Computed values

compound & symmetry & theory & E_f [eV per atom] \\
\hline
Fe3CoB4 & C2221 & PET-OMat-S (machine-learned potential) & -0.4 \\